Li3AmO4 in I4/mmm by r2SCAN meta-GGA => avg. Bader charge (Li) 0.90 e, avg. Bader charge (Am) 2.37 e, avg. Bader charge (O) -1.27 e
Ti5Mn24 in I-43m by r2SCAN meta-GGA => avg. Bader charge (Ti) 1.19 e, avg. Bader charge (Mn) -0.25 e
Bi2OF4 in C2/c by r2SCAN meta-GGA => avg. Bader charge (Bi) 2.18 e, avg. Bader charge (O) -1.23 e, avg. Bader charge (F) -0.78 e
Y5PtGa2 in Pbam by r2SCAN meta-GGA => avg. Bader charge (Y) 1.47 e, avg. Bader charge (Pt) -2.90 e, avg. Bader charge (Ga) -2.24 e
MgBr2·6H2O in C2/m by r2SCAN+rVV10 => avg. Bader charge (Mg) 1.79 e, avg. Bader charge (O) -1.28 e, avg. Bader charge (H) 0.61 e, avg. Bader charge (Br) -0.72 e
Ta4Ir5Zn in P4/mmm by r2SCAN meta-GGA => avg. Bader charge (Ta) 1.37 e, avg. Bader charge (Ir) -1.20 e, avg. Bader charge (Zn) 0.53 e
Rb4PbMg3F12 in Im-3m by r2SCAN meta-GGA => avg. Bader charge (Rb) 0.90 e, avg. Bader charge (Pb) 1.59 e, avg. Bader charge (Mg) 1.80 e, avg. Bader charge (F) -0.88 e
AuCu3-type YTl3 in Pm-3m by r2SCAN meta-GGA => avg. Bader charge (Y) 1.56 e, avg. Bader charge (Tl) -0.52 e
Y2PdGe in Amm2 by r2SCAN meta-GGA => avg. Bader charge (Y) 1.66 e, avg. Bader charge (Pd) -1.66 e, avg. Bader charge (Ge) -1.66 e
Y4NbN5 in I4 by r2SCAN meta-GGA => avg. Bader charge (Y) 1.88 e, avg. Bader charge (Nb) 2.02 e, avg. Bader charge (N) -1.91 e
SrYIn in P4/nmm by r2SCAN meta-GGA => avg. Bader charge (Sr) 1.28 e, avg. Bader charge (Y) 1.35 e, avg. Bader charge (In) -2.63 e
HfSe2S in P2_1/m by r2SCAN+rVV10 => avg. Bader charge (Hf) 2.12 e, avg. Bader charge (Se) -0.47 e, avg. Bader charge (S) -1.17 e
La6Bi3SbTe2 in C2/m by r2SCAN+rVV10 => avg. Bader charge (La) 1.55 e, avg. Bader charge (Bi) -1.60 e, avg. Bader charge (Sb) -1.69 e, avg. Bader charge (Te) -1.40 e
VRhIr2 in Cmcm by r2SCAN meta-GGA => avg. Bader charge (V) 1.36 e, avg. Bader charge (Rh) -0.26 e, avg. Bader charge (Ir) -0.55 e
Ca2Pt4AgGe3 in P-4m2 by r2SCAN meta-GGA => avg. Bader charge (Ca) 1.47 e, avg. Bader charge (Pt) -0.98 e, avg. Bader charge (Ag) -0.02 e, avg. Bader charge (Ge) 0.33 e
C34H28S2 in P-1 by r2SCAN+rVV10 => avg. Bader charge (C) -0.05 e, avg. Bader charge (H) 0.04 e, avg. Bader charge (S) 0.26 e